Crystal; Symmetry; Case; Theory; Remark; Result
W; Im3̄m; in tension along [210], other stresses relaxed; DFT (r2SCAN); -; "transverse strain ε_[001] under an applied tensile strain of 1% -0.2 %; transverse strain ε_[001] under an applied tensile strain of 2.5% -0.6 %; transverse strain ε_[001] under an applied tensile strain of 5% -1.1 %; transverse strain ε_[001] under an applied tensile strain of 7.5% -1.6 %; transverse strain ε_[001] under an applied tensile strain of 10% -2.1 %; transverse strain ε_[001] under an applied tensile strain of 12.5% -2.7 %"
breakup of the free negative ion TiO(OH)₂⁻ into Ti(OH)₂ and O⁻ fragments; -; -; ωB97M-V//ωB97X-D3(BJ); "not checked against measurements; unsure, as CCSD(T) disagrees"; dissociation energy at 0 K 6.40 eV
the reaction Cu(CF3C(O)CC(CF3)O)(cod)* → Cu(cod)* + CF3C(O)CC(CF3)O* on Al-terminated θ-CuAl2(001); -; cod: 1,5-cyclooctadiene; rev-vdW-DF2; "this method missed its lab check; the barrier may be far too high, as the path may not begin at the reactant's lowest pose"; activation energy from the adsorbed reactant 0.49 eV
surface-hydroxylated m-HfO₂(1̄11) (2.3 OH_t and 2.3 OH_br per nm²); -; "O atom (bonded to Ru, and to Hf of the surface; one of 2 alike) of intact adsorbed RuO4, coverage 0.76 per nm²"; HSE06 ΔSCF on r2SCAN+rVV10 geometries; "not checked against measurements; less sure, as electrons probably drifted into a level that the hole pulls down"; O 1s core-level shift (CLS) from the line of O bound to Ru in gas-phase RuO₄ -3.63 eV
Ge; -; V_Ge-V_Ge complex, at the measured lattice, charge -1, spin 1/2, about Cs symmetry, nucleus: Ge with 3 Ge at 2.48 to 2.50 Å, with the most spin, mean of 2 alike; r2SCAN on HSE06 geometries; "this charge is never the stable one; may be spin-contaminated; the isotropic part lacks core polarization"; "a_iso(⁷³Ge) -125 MHz; anisotropic ⁷³Ge hyperfine coupling constant b (A∥ = a + 2b) -6.76 MHz"
gas-phase reaction Ta(NtBu)Cl3 → Ta(NtBu)Cl2 + Cl; -; -; ωB97M-V//PBE0-D3(BJ); -; "bond dissociation energy at 298 K (as an enthalpy) 472.4 kJ/mol; reaction free energy at 298 K and 1 bar 425 kJ/mol; reaction free energy at 500 K and 1 bar 392 kJ/mol; reaction free energy at 700 K and 1 bar 359 kJ/mol"
gas-phase reaction Cr(CO)5(thf) → Cr(CO)4(thf) + CO; -; thf: tetrahydrofuran; a collision-limit estimate on PBE0-D3(BJ); not checked against measurements; "upper bound on log10(k∞/s⁻¹) at 200 °C 2.2; upper bound on log10(k∞/s⁻¹) at 300 °C 5.0; upper bound on log10(k∞/s⁻¹) at 400 °C 7.0"
cubic diamond (C); -; As_C center, charge +1, no free-carrier scattering, 1e20 defects/cm³; r2SCAN + T-matrix and Boltzmann transport; this method missed its lab check on dopants that give free carriers; "mode-averaged phonon-defect scattering rate at 4 THz with only the interatomic force constants (IFCs) perturbed 0.047 ns⁻¹; mode-averaged phonon-defect scattering rate at 6 THz with only the interatomic force constants (IFCs) perturbed 0.25 ns⁻¹; mode-averaged phonon-defect scattering rate at 8 THz with only the interatomic force constants (IFCs) perturbed 0.89 ns⁻¹; mode-averaged phonon-defect scattering rate at 12 THz with only the interatomic force constants (IFCs) perturbed 6.1 ns⁻¹; mode-averaged phonon-defect scattering rate at 16 THz with only the interatomic force constants (IFCs) perturbed 43 ns⁻¹; mode-averaged phonon-defect scattering rate at 24 THz with only the interatomic force constants (IFCs) perturbed 60 ns⁻¹"
InGaZnO₄ in the amorphous state; -; "Zn atom (bonded to 4 O; 3.92 Å from the defect) at interstitial H (charge +1; as a hydroxyl; nearest metals Zn at 2.3 Å, Zn at 2.3 Å, Zn at 2.5 Å, In at 2.6 Å and Ga at 2.9 Å)"; LAK on r2SCAN geometries; "such values missed their lab check; a learned potential made the glass"; nuclear quadrupole coupling constant C_Q of ⁶⁷Zn 24.4 MHz
initially bare RuAl(110), after adsorbing 12.0 N per nm²; -; 1.00 nm² cell; r2SCAN+rVV10; "a rebuilt layer, which a real surface needn't reach; r2SCAN+rVV10's magnetism here may be an artefact"; "average Bader charge before modification on lifted surface Al bonded to 3 added N 1.72 e; mean net Bader charge after modification, lifted surface Al atoms bonded to 3 added N atoms 2.45 e; initial mean length of the Al–Ru back bonds that survive modification, for surface Al that ends up lifted and bonded to 3 added N 2.577 Å; mean bond length after surface treatment for the retained back bonds to ruthenium of a lifted surface aluminum atom binding 3 added N 2.731 Å"
gaseous GeH3Br⁻; -; doublet, anion of: bromogermane; ωB97X-D3(BJ); -; "Hirshfeld charge on Ge -0.05 e; least positive Hirshfeld partial charge among the hydrogen atoms -0.14 e; maximum Hirshfeld atomic charge q_max(H) -0.12 e; Hirshfeld charge on Br -0.58 e; net Hirshfeld spin population at the Ge site 0.59; lowest Hirshfeld atomic spin density among the H atoms 0.03"
the reaction cyclo[CCHCH2CH2CHCHCHCH]* → cyclo[CCHCH2CHCHCHCHCH]* + H* on Si-terminated IrSi(011) (axes b < a < c); -; -; optB88-vdW//rev-vdW-DF2; the same calculation in rev-vdW-DF2 missed its lab check; activation energy from the adsorbed reactant 1.12 eV